Computed values

Crystal & Symmetry & Functional & Result \\
\hline
RbCuCrTe2S & P21/m & r2SCAN+rVV10 & mean Rb Bader volume 27.3 Å³; mean Cu Bader volume 14.3 Å³; mean Cr Bader volume 10.8 Å³; mean Te Bader volume 38.2 Å³; mean S Bader volume 25.1 Å³ \\
CuC$_{6}$H$_{8}$O$_{4}$·2H$_{2}$O & P$\bar{1}$ & r2SCAN+rVV10 & mean Cu Bader volume 10.3 Å³; mean H Bader volume 4.5 Å³; mean C Bader volume 7.0 Å³; mean O Bader volume 15.2 Å³ \\
SeS$_{2}$ (selenium disulfide) & C2 & r2SCAN+rVV10 & mean Se Bader volume 29.0 Å³; mean S Bader volume 26.0 Å³ \\
AlTaO4 & Pnc2 & r2SCAN meta-GGA & mean Al Bader volume 3.3 Å³; mean Ta Bader volume 8.9 Å³; mean O Bader volume 12.1 Å³ \\
SrAu5Al3 & Cmcm & r2SCAN meta-GGA & mean Sr Bader volume 20.4 Å³; mean Au Bader volume 27.6 Å³; mean Al Bader volume 7.9 Å³ \\
Ga$_{4}$RhNi$_{2}$Ca & R$\bar{3}$m & r2SCAN meta-GGA & mean Ca Bader volume 15.1 Å³; mean Ni Bader volume 14.7 Å³; mean Rh Bader volume 16.1 Å³; mean Ga Bader volume 17.5 Å³ \\
AgSbSBr$_{2}$ & Cmcm & r2SCAN+rVV10 & mean Ag Bader volume 19.8 Å³; mean Sb Bader volume 22.1 Å³; mean S Bader volume 24.8 Å³; mean Br Bader volume 30.4 Å³ \\
Mg$_{15}$Sc$_{4}$Y & P4/mmm & r2SCAN meta-GGA & mean Y Bader volume 23.0 Å³; mean Sc Bader volume 18.7 Å³; mean Mg Bader volume 24.7 Å³ \\
Zr$_{3}$HfN & Cm & r2SCAN meta-GGA & mean Hf Bader volume 27.1 Å³; mean Zr Bader volume 19.3 Å³; mean N Bader volume 11.7 Å³ \\
langasite-type SNGS & - & r2SCAN meta-GGA & mean Sr Bader volume 17.1 Å³; mean Ga Bader volume 8.1 Å³; mean Nb Bader volume 8.8 Å³; mean Si Bader volume 2.9 Å³; mean O Bader volume 15.2 Å³ \\
TaCrMn$_{2}$O$_{6}$ & R3 & r2SCAN+U & mean Mn Bader volume 10.2 Å³; mean Cr Bader volume 7.7 Å³; mean Ta Bader volume 8.9 Å³; mean O Bader volume 12.1 Å³ \\
Ni8SbAs2 & C2/m & r2SCAN meta-GGA & mean Ni Bader volume 11.1 Å³; mean Sb Bader volume 17.1 Å³; mean As Bader volume 14.1 Å³ \\
Sn$_{4}$Rh$_{3}$NiBa$_{2}$ & P$\bar{4}$m2 & r2SCAN meta-GGA & mean Ba Bader volume 25.3 Å³; mean Ni Bader volume 17.6 Å³; mean Rh Bader volume 23.9 Å³; mean Sn Bader volume 23.1 Å³ \\
GaZnAuSc & F$\bar{4}$3m & r2SCAN meta-GGA & mean Sc Bader volume 10.8 Å³; mean Au Bader volume 24.2 Å³; mean Zn Bader volume 14.2 Å³; mean Ga Bader volume 18.8 Å³ \\
SnScAuSeS$_{2}$ & Cmcm & r2SCAN meta-GGA & mean Au Bader volume 24.4 Å³; mean Sc Bader volume 10.5 Å³; mean Sn Bader volume 21.9 Å³; mean Se Bader volume 28.2 Å³; mean S Bader volume 27.5 Å³ \\
La4Ag & I4/mmm & r2SCAN meta-GGA & mean La Bader volume 34.9 Å³; mean Ag Bader volume 32.2 Å³ \\
Zr$_{2}$Te$_{3}$ & C2/m & r2SCAN+rVV10 & mean Zr Bader volume 15.7 Å³; mean Te Bader volume 36.4 Å³ \\
TiInCuSe$_{3}$ & Cmcm & r2SCAN meta-GGA & mean Cu Bader volume 12.7 Å³; mean In Bader volume 24.9 Å³; mean Ti Bader volume 10.1 Å³; mean Se Bader volume 27.3 Å³ \\
ZrNiPdZn & F-43m & r2SCAN meta-GGA & mean Zr Bader volume 12.9 Å³; mean Ni Bader volume 15.3 Å³; mean Pd Bader volume 19.1 Å³; mean Zn Bader volume 13.3 Å³ \\
CdCu$_{2}$GeSe$_{2}$S$_{2}$ & Fmm2 & r2SCAN meta-GGA & mean Cu Bader volume 14.6 Å³; mean Cd Bader volume 20.4 Å³; mean Ge Bader volume 15.0 Å³; mean Se Bader volume 28.4 Å³; mean S Bader volume 24.8 Å³ \\
Rb2CuVTe4 & Fddd & r2SCAN+rVV10 & mean Rb Bader volume 29.3 Å³; mean Cu Bader volume 16.2 Å³; mean V Bader volume 12.5 Å³; mean Te Bader volume 47.0 Å³ \\
Zr$_{20}$Si$_{13}$ & P2/m & r2SCAN meta-GGA & mean Zr Bader volume 16.0 Å³; mean Si Bader volume 23.9 Å³ \\
Al$_{3}$RuCa$_{2}$ & R$\bar{3}$m & r2SCAN meta-GGA & mean Ca Bader volume 13.7 Å³; mean Ru Bader volume 31.1 Å³; mean Al Bader volume 19.8 Å³ \\
Pd$_{2}$Lu$_{7}$Te$_{2}$ & Imm2 & r2SCAN meta-GGA & mean Lu Bader volume 19.4 Å³; mean Pd Bader volume 34.7 Å³; mean Te Bader volume 37.2 Å³ \\
Tl3Mn2I8 & C2/m & r2SCAN+U+rVV10 & mean Tl Bader volume 31.8 Å³; mean Mn Bader volume 16.5 Å³; mean I Bader volume 51.3 Å³ \\
Ba$_{2}$BN$_{2}$F & Pnma & r2SCAN meta-GGA & mean Ba Bader volume 25.7 Å³; mean B Bader volume 3.9 Å³; mean N Bader volume 22.8 Å³; mean F Bader volume 16.3 Å³ \\
ZnFe$_{2}$Ti & P4/mmm & r2SCAN meta-GGA & mean Ti Bader volume 9.9 Å³; mean Fe Bader volume 14.1 Å³; mean Zn Bader volume 13.8 Å³ \\
C$_{12}$H$_{16}$NiS$_{8}$ & P1 & r2SCAN+rVV10 & mean Ni Bader volume 14.8 Å³; mean C Bader volume 9.2 Å³; mean H Bader volume 6.4 Å³; mean S Bader volume 24.9 Å³ \\
GaNb$_{5}$Ta$_{2}$ & I4/mmm & r2SCAN meta-GGA & mean Ta Bader volume 18.5 Å³; mean Nb Bader volume 17.4 Å³; mean Ga Bader volume 18.3 Å³ \\
ScAuO$_{2}$ & P6$_{3}$/mmc & r2SCAN meta-GGA & mean Au Bader volume 21.6 Å³; mean Sc Bader volume 8.4 Å³; mean O Bader volume 12.6 Å³ \\
Ru$_{4}$BaAs$_{12}$ & Im$\bar{3}$ & r2SCAN meta-GGA & mean Ba Bader volume 22.6 Å³; mean Ru Bader volume 16.8 Å³; mean As Bader volume 18.9 Å³ \\
MgCrO$_{4}$ (magnesium chromate) & C2/m & r2SCAN meta-GGA & mean Mg Bader volume 4.8 Å³; mean Cr Bader volume 7.1 Å³; mean O Bader volume 15.5 Å³ \\